First-principles data

PBEsol+DMFT predicts that the (0001) surface of TaRh3 in P63/mmc (11.0 Å film) has a largest paramagnetic-state d-shell local moment at long times of 0.169 Bohr magnetons, a maximum equal-time d-shell moment of 1.272 Bohr magnetons and a quasiparticle mass enhancement of 1.177.

MACE-MPA-0 (machine-learned potential) predicts that MnFe₃PtNi₃ in Imm2 has a compression modulus of 171 GPa.

rMS-RPBEl gives B-site O in hexagonal TaB₂ (1 in 16) (remark: doubtful: it includes the strain energy of another functional's geometry) a substitutional energy of 1.37 eV.

r2SCAN gives GeSi₁₃ in R3 an a-axis lattice constant of 10.21 Å and a unit-cell edge length c of 9.449 Å.

r²SCAN+rVV10 predicts that Mn substituting for Cr in CrN in I4/mmm (1 in 16) has a substitutional energy of 0.64 eV.

MS-PBEl gives a neutral Sc-on-In antisite defect in Sc₄In₂O in I4/mmm (35-atom cell, from the pure elements) (remark: doubtful: it includes the strain energy of another functional's geometry) a defect formation energy of 2.92 eV.

HSE06 predicts that a neutral C interstitial in HfFe5 in F-43m (24-atom cell) has a N(E) within ~0.4 eV of EF of 0.232 states/eV per atom, a spin polarisation of the electronic states near the Fermi level of 18.43 %, a total magnetization of the cell of 50.4 Bohr magnetons and a largest atomic spin magnetic moment of 3.264 Bohr magnetons.

r2SCAN predicts that the neutral Ca vacancy in CaPtGa in P-6m2 (36-atom cell) has an average outward displacement of the defect's nearest neighbors of -0.250 Å and a maximum host-atom displacement of 0.531 Å.

WC gives Y₃PbC in Pm-3m a volume per atom of 22.9 A^3/atom.

r2SCAN predicts that a (100)-oriented film of PdNiP (about 14 Å thick (on the ordered crystal's own axes), with Co for the outermost Ni) has a WF of 5.04 eV.

SOGGA predicts that the (10-10) surface of Pd2NiTe6 in P-31m (11.9 Å film) (remark: doubtful) has a N(E) within ~0.2 eV of EF of 0.510 states/eV per atom.

r2SCAN gives ZrMnIn₃ in P2/m (remark: not the ground state) a N(E) within ~0.4 eV of EF of 0.480 states/eV per atom, a spin polarisation of the electronic states near the Fermi level of -14.25 %, a largest atomic spin magnetic moment of 4.206 Bohr magnetons and a mixing energy relative to Mn₂In₃ and Zr₂In₃ in the P4/m structure of -3.640 meV/atom.